Simulation summary

According to GGA-PBEsol, a neutral Na vacancy (VNa) (site 3 of 4) in triclinic CoNa₄O₄ (P1̄, triclinic) (36-atom cell, from the pure elements) (remark: not the ground state) has an energy of formation of 2.56 eV.

At the MACE-MPA-0 (machine-learned potential) level, a neutral Rh vacancy (VRh) in cubic CaCu₄Rh (F4̄3m, cubic) (24-atom cell, from the pure elements) shows an energy of formation of 0.87 eV.

According to r2SCAN+D3(BJ), a neutral S vacancy (VS) (site 3 of 6) in trigonal HfS₆Se₄Sn₄ (P3m1, trigonal) (45-atom cell, from the pure elements) has an energy of formation of 1.89 eV.

According to SevenNet-l3i5 (machine-learned potential), a neutral Ba vacancy (VBa) in cubic BaO₄Y₂ (Fd3̄m, cubic) (28-atom cell, from the pure elements) has an energy of formation of 8.10 eV.

At the GGA-PBEsol level, a neutral O vacancy (site 4 of 5) in Na2UTe2O10 (C2/m) (30-atom cell, from the pure elements) shows an energy of formation of 1.63 eV.

At the GGA-PBEsol level, a neutral F interstitial defect (Fᵢ) in orthorhombic AlGa₅N₆ (C222, orthorhombic) (24-atom cell, from the pure elements) shows an energy of formation of 1.34 eV.

At the GGA-PBEsol level, a neutral Li interstitial defect (Liᵢ) in trigonal Bi₂KNa₂Rb₃ (P3m1, trigonal) (32-atom cell, from the pure elements) shows an energy of formation of 0.63 eV.

According to GGA-PBEsol, a neutral O interstitial in Pt3Ag (C2/m) (36-atom cell, Ag-rich) (remark: doubtful: it relaxed to a cell whose proportions differ from the given one's by over 8%) has an energy of formation of 1.63 eV.